Simulation summary

| Crystal | Case | Method | Remark | Result |
|---|---|---|---|---|
| amorphous SiO2 with 4.1 OH/nm² | full inhibitor layer of p-toluidine (bound by toluidine + OH* → C7H8N* + H2O), 1.45 nm² supercell, coverage of 3.4 molecules/nm² | r2SCAN+rVV10 | this method missed its lab check on layers' densities and losses; one patch of a glass that a learned potential made; the full layer is unfavourable at 200 °C and 100 Pa; the slab has a lower form; this layer may not form | mean reaction energy per molecule 0.14 eV; reaction energy of putting back the most weakly held molecule 0.08 eV |
| amorphous SiBCN with 8 at.% H (Si28B24N54C8H10 model) | reaction B-C + NH3 → B-NH2 + H-C of one molecule with one B-C bond, at one 1.72 Å bond picked for a low transition state, with the attacked B bonded to 1 N and 2 C, and the leaving C to 4 B at angles of 87°, 109° and 119° to the bond, in the product | r2SCAN+rVV10 | the glass is a bond-switching model | Bader charge on the attacked B atom 2.15 e; AIM charge on the departing carbon atom -2.00 e; net Bader charge on the reacting molecule's N -1.60 e; atoms-in-molecules (AIM) net charge of the transferred hydrogen 0.03 e |